Calculated properties

Crystal	Space group	Method	Real dielectric function ε_1(633 nm)	Optical dielectric constant (imaginary part, 633 nm)
HoTiSi	P4/nmm	r²SCAN	10	19
AuCaZn	Imm2	r²SCAN	-7.4	16
Pb₆Se₅	C2/m	r2SCAN+rVV10	17	15
Ba₂CaGa₃Sn₄	P-4m2	r²SCAN	-3.2	21
CuRhZn₆	Pmm2	r²SCAN	-9.6	17
ordered Cu₃Sn₀.₅Ge₀.₅	P-6m2	r²SCAN	-11	28
In₂ScZn	Cmcm	r²SCAN	-8.3	31
AuPt₃Zn₈	I4/mmm	r²SCAN	-21	14
LiCeNi4	F-43m	r²SCAN	-5.9	25
IrRu₃Ti₄	Pmmm	r²SCAN	21	34
AuMg₈Rh₂	C2/m	r²SCAN	-5.9	16
Au₂GaScZn₂	P-3m1	r²SCAN	-12	21